Calculated properties

formula & system & method & remark & ¹⁷O quadrupole coupling constant (C_Q) [MHz] \\
\hline
InGaZnO$_{4}$ (amorphous, quench rate = 3 K/ps) & O atom (bonded to 1 Ga and 2 Zn; 3.45 Å from the defect) at an O vacancy holding two H (charge +2; as one H on metal and a hydroxyl; the missing O was bonded to 1 In, 1 Ga and 1 Zn; nearest metals In at 2.0 Å, Ga at 2.0 Å, Zn at 2.5 Å, Zn at 2.9 Å and Ga at 2.9 Å) & HSE06 on r2SCAN geometries & such values missed their lab check; a learned potential made the glass & 4.00 \\